Relaxed structures from a DFT study of Al(CH3)2 adsorbed on Al/Ni-terminated NiAl(110) precovered with 3.2 CH2CHCH2 per nm²

They can include metastable forms and reference structures, such as a clean host or a free molecule. Learned potentials proposed many of the starting structures, and made any amorphous part.

A slab (Al33C11H21Ni32), relaxed in rev-vdW-DF2 with the first 32 atoms held:
97
Lattice="9.9787 0 0 -3.3262 9.408 0 0 0 25" pbc="T T F"
Ni 0 0 6
Al 2.495 0 6
Ni 4.989 0 6
Al 7.484 0 6
Al -0.832 2.352 6
Ni 1.663 2.352 6
Al 4.158 2.352 6
Ni 6.652 2.352 6
Ni -1.663 4.704 6
Al 0.832 4.704 6
Ni 3.326 4.704 6
Al 5.821 4.704 6
Al -2.495 7.056 6
Ni 0 7.056 6
Al 2.495 7.056 6
Ni 4.989 7.056 6
Al 0.832 1.176 8.037
Ni 3.326 1.176 8.037
Al 5.821 1.176 8.037
Ni 8.316 1.176 8.037
Ni 0 3.528 8.037
Al 2.495 3.528 8.037
Ni 4.989 3.528 8.037
Al 7.484 3.528 8.037
Al -0.832 5.88 8.037
Ni 1.663 5.88 8.037
Al 4.158 5.88 8.037
Ni 6.653 5.88 8.037
Ni -1.663 8.232 8.037
Al 0.832 8.232 8.037
Ni 3.326 8.232 8.037
Al 5.821 8.232 8.037
Ni 4.977 0.002 10.012
Al 7.499 0.012 10.042
Ni 6.668 2.339 10.044
Al 5.789 4.663 10.033
Al 2.475 7.065 10.006
Ni 4.957 7.053 10.018
Ni 6.649 9.405 10.048
Al 2.498 -0.001 10.081
Al -0.825 2.361 10.09
Ni 1.692 2.378 10.072
Al 4.168 2.369 10.088
Ni -1.647 4.725 10.111
Al 0.809 4.704 10.126
Ni 3.316 4.709 10.051
Al -2.479 7.079 10.079
Ni -0.031 7.032 10.169
Ni 6.591 5.84 11.875
Al 5.85 1.112 12.011
Al 0.865 1.154 11.986
Al 7.424 3.536 12.025
Ni 1.761 6.02 12.034
Ni 3.285 8.222 11.99
Ni 8.295 1.175 12.143
Ni 3.351 1.255 12.113
Al 2.433 3.637 12.078
Al 4.183 5.882 12.075
Al 5.765 8.222 12.057
Al 0.811 8.302 12.074
Ni 4.979 3.508 12.247
Ni -1.743 8.288 12.172
Ni -0.012 3.394 12.268
Al -0.798 5.825 12.25
C 3.677 1.45 14.112
C -2.396 8.498 14.147
C 8.475 1.501 14.153
C -0.994 2.871 14.202
C 4.019 2.871 14.169
C -1.278 6.212 14.227
Al 2.805 7.242 14.177
C -1.252 7.677 14.173
C 0.379 3.208 14.301
C 5.349 3.348 14.276
H 3.214 3.576 14.425
H 8.26 3.664 14.434
H 6.628 8.051 14.447
H -0.307 8.154 14.436
H 1.05 0.12 14.493
H 4.491 0.819 14.494
H 7.702 5.821 14.477
H 9.161 0.765 14.584
H 2.744 1.195 14.633
H 7.488 1.375 14.611
H 1.069 2.412 14.598
H 6.102 2.609 14.565
H 5.324 6.256 14.595
H 0.649 4.191 14.689
H 5.515 4.338 14.694
H -0.518 5.797 14.903
C 4.447 6.604 15.161
H 4.767 7.489 15.745
H 1.022 8.605 15.742
C 1.707 7.748 15.775
H 4.172 5.829 15.898
H 1.116 6.878 16.114
H 2.439 7.956 16.573

A slab (Al33C11H21Ni32), relaxed in rev-vdW-DF2 with the first 32 atoms held:
97
Lattice="9.9787 0 0 -3.3262 9.408 0 0 0 25" pbc="T T F"
Ni 0 0 6
Al 2.495 0 6
Ni 4.989 0 6
Al 7.484 0 6
Al -0.832 2.352 6
Ni 1.663 2.352 6
Al 4.158 2.352 6
Ni 6.652 2.352 6
Ni -1.663 4.704 6
Al 0.832 4.704 6
Ni 3.326 4.704 6
Al 5.821 4.704 6
Al -2.495 7.056 6
Ni 0 7.056 6
Al 2.495 7.056 6
Ni 4.989 7.056 6
Al 0.832 1.176 8.037
Ni 3.326 1.176 8.037
Al 5.821 1.176 8.037
Ni 8.316 1.176 8.037
Ni 0 3.528 8.037
Al 2.495 3.528 8.037
Ni 4.989 3.528 8.037
Al 7.484 3.528 8.037
Al -0.832 5.88 8.037
Ni 1.663 5.88 8.037
Al 4.158 5.88 8.037
Ni 6.653 5.88 8.037
Ni -1.663 8.232 8.037
Al 0.832 8.232 8.037
Ni 3.326 8.232 8.037
Al 5.821 8.232 8.037
Ni 4.982 0 10.012
Al 7.504 0.011 10.042
Ni 6.673 2.338 10.046
Ni 3.32 4.707 10.05
Al 5.792 4.661 10.034
Al 2.478 7.062 10.006
Ni 4.961 7.051 10.018
Ni 6.653 9.402 10.048
Al -0.82 2.358 10.091
Ni 1.696 2.374 10.073
Al 4.172 2.367 10.087
Ni -1.643 4.722 10.109
Al 0.813 4.701 10.128
Al -2.476 7.077 10.078
Al -0.824 9.404 10.081
Ni -0.028 7.028 10.171
Ni 6.599 5.838 11.874
Al 0.873 1.147 11.986
Al 5.857 1.108 12.01
Al 7.432 3.533 12.026
Ni 1.769 6.018 12.033
Ni 3.293 8.218 11.988
Ni 8.304 1.17 12.145
Ni 3.36 1.25 12.111
Al 2.441 3.632 12.077
Al 4.19 5.877 12.075
Al 5.772 8.217 12.059
Al 0.818 8.297 12.072
Ni 4.988 3.501 12.247
Ni -1.735 8.279 12.174
Ni -0.004 3.386 12.269
Al -0.792 5.818 12.253
C 3.694 1.448 14.109
C 8.497 1.493 14.153
C -0.972 2.862 14.205
C 4.042 2.868 14.169
C -1.24 6.207 14.236
Al 2.828 7.254 14.178
C -1.226 7.672 14.175
C -2.374 8.486 14.153
C 0.402 3.198 14.3
C 5.375 3.336 14.274
H 3.241 3.576 14.431
H 8.284 3.655 14.441
H -0.282 8.157 14.428
H 1.068 0.109 14.497
H 4.506 0.813 14.489
H 7.748 5.809 14.504
H 6.654 8.034 14.458
H 9.184 0.756 14.581
H 2.762 1.194 14.632
H 7.512 1.366 14.615
H 1.093 2.401 14.592
H 6.124 2.591 14.558
H 5.332 6.234 14.588
H 0.674 4.18 14.688
H 5.549 4.324 14.694
H -0.465 5.803 14.902
C 4.461 6.587 15.159
H 1.014 8.596 15.741
H 4.793 7.461 15.752
C 1.749 7.784 15.781
H 4.178 5.807 15.888
H 1.225 6.894 16.173
H 2.494 8.064 16.546

A slab (Al33C11H21Ni32), relaxed in rev-vdW-DF2 with the first 32 atoms held:
97
Lattice="9.9787 0 0 -3.3262 9.408 0 0 0 25" pbc="T T F"
Ni 0 0 6
Al 2.495 0 6
Ni 4.989 0 6
Al 7.484 0 6
Al -0.832 2.352 6
Ni 1.663 2.352 6
Al 4.158 2.352 6
Ni 6.652 2.352 6
Ni -1.663 4.704 6
Al 0.832 4.704 6
Ni 3.326 4.704 6
Al 5.821 4.704 6
Al -2.495 7.056 6
Ni 0 7.056 6
Al 2.495 7.056 6
Ni 4.989 7.056 6
Al 0.832 1.176 8.037
Ni 3.326 1.176 8.037
Al 5.821 1.176 8.037
Ni 8.316 1.176 8.037
Ni 0 3.528 8.037
Al 2.495 3.528 8.037
Ni 4.989 3.528 8.037
Al 7.484 3.528 8.037
Al -0.832 5.88 8.037
Ni 1.663 5.88 8.037
Al 4.158 5.88 8.037
Ni 6.653 5.88 8.037
Ni -1.663 8.232 8.037
Al 0.832 8.232 8.037
Ni 3.326 8.232 8.037
Al 5.821 8.232 8.037
Ni 4.986 0.006 10.027
Ni 1.68 2.362 10.024
Ni -1.662 4.742 10.042
Al 0.832 4.706 10.011
Ni 3.331 4.664 10.021
Ni -0.023 7.048 10.033
Al 2.486 7.027 9.998
Al 2.507 0.019 10.085
Al 7.521 0.024 10.11
Al 4.159 2.331 10.102
Al 9.148 2.339 10.071
Ni 6.643 2.353 10.055
Al 5.822 4.712 10.072
Ni 5.022 7.072 10.112
Al 7.478 7.055 10.133
Ni 6.656 9.371 10.16
Ni 3.259 8.153 11.895
Al 0.82 1.266 12.03
Al 7.556 3.517 11.989
Ni 0.061 3.613 11.98
Ni 1.633 5.812 12.044
Al 4.077 5.87 12.023
Al 0.882 8.149 12.021
Al 5.826 1.147 12.062
Al 2.528 3.518 12.076
Ni 5.014 3.545 12.09
Al -0.849 5.916 12.114
Ni -1.595 8.308 12.102
Ni 6.642 5.761 12.226
Al 5.829 8.183 12.234
Ni 3.373 1.129 12.27
Ni 8.297 1.273 12.254
C 5.088 3.948 14.091
C 5.683 5.283 14.146
C -1.262 8.543 14.101
C 2.53 0.519 14.202
C 7.628 1.473 14.232
C 5.237 8.525 14.2
C 8.713 0.574 14.251
C 3.89 0.879 14.29
Al 1.233 5.23 14.297
C 7.074 5.523 14.25
H 4.188 8.215 14.335
H 5.006 6.109 14.397
H 4.598 0.077 14.524
H 6.643 1.072 14.497
H 1.795 1.283 14.482
H 5.723 3.176 14.543
H 4.086 3.919 14.541
H 7.715 4.679 14.534
H -0.537 7.83 14.521
H -0.296 0.961 14.576
H 7.804 2.486 14.604
H -2.239 8.394 14.572
H 4.142 1.847 14.718
H 7.411 6.475 14.66
H 0.049 2.938 14.86
H 5.878 7.991 14.916
H 2.183 7.572 15.1
C 0.615 3.701 15.41
C 1.865 6.631 15.569
H 1.482 3.204 15.884
H 2.733 6.224 16.123
H -0.018 4.071 16.237
H 1.093 6.856 16.325

A slab (Al33C11H21Ni32), relaxed in rev-vdW-DF2 with the first 32 atoms held:
97
Lattice="9.9787 0 0 -3.3262 9.408 0 0 0 25" pbc="T T F"
Ni 0 0 6
Al 2.495 0 6
Ni 4.989 0 6
Al 7.484 0 6
Al -0.832 2.352 6
Ni 1.663 2.352 6
Al 4.158 2.352 6
Ni 6.652 2.352 6
Ni -1.663 4.704 6
Al 0.832 4.704 6
Ni 3.326 4.704 6
Al 5.821 4.704 6
Al -2.495 7.056 6
Ni 0 7.056 6
Al 2.495 7.056 6
Ni 4.989 7.056 6
Al 0.832 1.176 8.037
Ni 3.326 1.176 8.037
Al 5.821 1.176 8.037
Ni 8.316 1.176 8.037
Ni 0 3.528 8.037
Al 2.495 3.528 8.037
Ni 4.989 3.528 8.037
Al 7.484 3.528 8.037
Al -0.832 5.88 8.037
Ni 1.663 5.88 8.037
Al 4.158 5.88 8.037
Ni 6.653 5.88 8.037
Ni -1.663 8.232 8.037
Al 0.832 8.232 8.037
Ni 3.326 8.232 8.037
Al 5.821 8.232 8.037
Ni 9.962 0.003 10.004
Ni -1.657 4.711 10.002
Ni 3.293 4.715 10.024
Al 5.814 4.732 9.993
Al 7.475 7.066 9.989
Al 2.514 0.002 10.09
Al 7.472 0.012 10.114
Ni 1.675 2.341 10.061
Al 4.151 2.32 10.11
Ni 6.639 2.316 10.105
Al -0.827 2.368 10.073
Al 0.813 4.684 10.065
Ni 0.004 7.073 10.055
Al 2.481 7.079 10.102
Ni 4.965 7.091 10.058
Ni 5 -0.001 10.271
Ni 5.037 3.658 11.91
Al 0.84 1.109 11.993
Al 7.446 3.615 11.989
Ni 1.602 5.817 12.026
Al -0.87 5.866 12.008
Ni 6.679 5.943 11.986
Ni -1.772 8.138 12.001
Ni 8.423 1.237 12.127
Al 2.484 3.541 12.064
Al 4.191 5.87 12.054
Al 5.804 8.272 12.058
Ni 3.22 1.2 12.226
Al 5.887 1.205 12.237
Ni -0.049 3.572 12.188
Al 0.71 8.199 12.171
Ni 3.398 8.189 12.184
H 1.637 6.099 13.946
C 1.402 7.201 13.912
C 8.794 1.343 14.133
C 5.335 1.841 14.134
C 2.812 2.01 14.115
C 8.737 2.792 14.099
C 3.916 7.436 14.064
C 2.62 8.004 14.124
C 3.994 1.238 14.204
H 5.275 2.943 14.185
H 7.735 3.231 14.246
C -0.145 3.693 14.239
Al 7.32 6.814 14.184
H 2.922 3.086 14.334
H 4.003 6.354 14.271
H -0.241 0.936 14.523
H 1.899 1.587 14.54
H 4.729 7.996 14.541
H 3.902 0.241 14.641
H 7.938 0.859 14.616
H -0.398 4.701 14.585
H 0.59 7.373 14.634
H 2.516 8.961 14.633
H 0.769 3.312 14.696
H 6.035 1.495 14.913
H 5.752 4.806 14.998
H -1.289 8.963 15.014
C 6.474 5.505 15.442
C -1.88 8.149 15.447
H 7.267 4.909 15.931
H -2.716 8.601 16.012
H 5.969 6.066 16.248
H -1.259 7.624 16.195

A slab (Al33C11H21Ni32), relaxed in rev-vdW-DF2 with the first 32 atoms held:
97
Lattice="9.9787 0 0 -3.3262 9.408 0 0 0 25" pbc="T T F"
Ni 0 0 6
Al 2.495 0 6
Ni 4.989 0 6
Al 7.484 0 6
Al -0.832 2.352 6
Ni 1.663 2.352 6
Al 4.158 2.352 6
Ni 6.652 2.352 6
Ni -1.663 4.704 6
Al 0.832 4.704 6
Ni 3.326 4.704 6
Al 5.821 4.704 6
Al -2.495 7.056 6
Ni 0 7.056 6
Al 2.495 7.056 6
Ni 4.989 7.056 6
Al 0.832 1.176 8.037
Ni 3.326 1.176 8.037
Al 5.821 1.176 8.037
Ni 8.316 1.176 8.037
Ni 0 3.528 8.037
Al 2.495 3.528 8.037
Ni 4.989 3.528 8.037
Al 7.484 3.528 8.037
Al -0.832 5.88 8.037
Ni 1.663 5.88 8.037
Al 4.158 5.88 8.037
Ni 6.653 5.88 8.037
Ni -1.663 8.232 8.037
Al 0.832 8.232 8.037
Ni 3.326 8.232 8.037
Al 5.821 8.232 8.037
Ni -1.656 4.707 9.997
Al 0.82 4.69 10.049
Ni 3.299 4.723 10.024
Al 5.817 4.735 9.992
Al 7.476 7.065 9.99
Ni 6.629 9.406 10.009
Al 2.51 0 10.088
Al 7.473 0.022 10.131
Ni 1.666 2.344 10.059
Al 4.147 2.319 10.108
Ni 6.63 2.318 10.105
Al 9.14 2.357 10.077
Ni 0.004 7.071 10.052
Al 2.483 7.082 10.101
Ni 4.97 7.099 10.065
Ni 4.999 -0.001 10.272
Ni 5.035 3.659 11.903
Al 0.843 1.113 11.989
Al 7.448 3.611 11.993
Al -0.866 5.848 12.01
Ni 1.6 5.809 12.02
Ni 6.684 5.94 11.989
Ni -1.774 8.131 12.002
Al 2.496 3.539 12.058
Ni -0.011 3.555 12.12
Al 4.196 5.872 12.058
Al 5.805 8.283 12.071
Ni 3.22 1.19 12.218
Al 5.874 1.203 12.241
Ni 8.416 1.272 12.201
Al 0.709 8.19 12.166
Ni 3.395 8.181 12.189
H 1.604 6.074 13.935
C 1.383 7.18 13.903
C 5.312 1.813 14.144
C 2.787 1.978 14.11
C 8.621 2.616 14.123
C 3.896 7.38 14.054
C 2.608 7.969 14.123
C 3.972 1.21 14.201
C 8.726 1.196 14.231
H 5.252 2.915 14.197
C -0.258 3.558 14.152
Al 7.315 6.785 14.19
H 7.621 3.044 14.296
H 2.884 3.053 14.337
H 3.956 6.293 14.254
H 1.873 1.545 14.523
H -0.533 4.545 14.543
H 4.719 7.911 14.544
H 3.881 0.209 14.628
H 9.685 0.799 14.583
H 0.657 3.197 14.63
H 0.57 7.355 14.622
H 2.515 8.919 14.647
H 7.871 0.673 14.667
H 6.003 1.461 14.927
H 5.723 4.794 14.992
H -1.294 8.932 15.038
C 6.458 5.474 15.44
C -1.87 8.103 15.462
H 7.248 4.858 15.908
H -2.698 8.533 16.056
H -1.229 7.567 16.186
H 5.971 6.028 16.263
